First-principles data

Sc3InN4 in Pmmm, (010)-plane biaxial strain: +1.2% / PET-OMat-S+D3(BJ) (machine-learned potential) / frequency of the lowest Γ-point optical mode (negative values denote imaginary frequencies): 123.6 1/cm
Pb3MgZnTe5 in R3m / DFT (PBEsol) / frequency of the lowest Γ-point optical mode (negative values denote imaginary frequencies): 29.45 1/cm
Si2SnGe in Cc, -2% strain applied along the [001] axis / SevenNet-0 (machine-learned potential) / frequency of the lowest Γ-point optical mode (negative values denote imaginary frequencies): 75.02 1/cm
NbRh2Al in P4/mmm / r2SCAN meta-GGA / frequency of the lowest Γ-point optical mode (negative values denote imaginary frequencies): 132.7 1/cm